Computed values

* amorphous InGaZnO4 (cooled at 3 K/ps), O atom (bonded to 1 In, 2 Ga and 1 Zn; 3.58 Å from the defect) at an O vacancy (charge 0; the missing O was bonded to 2 Ga and 1 Zn; nearest metals Zn at 1.4 Å, Ga at 1.6 Å, Ga at 2.6 Å, Ga at 3.2 Å and Zn at 3.5 Å): LAK on r²SCAN geometries (remark: such values missed their lab check; a learned potential made the glass) ¹⁷O quadrupolar coupling constant C_Q 3.52 MHz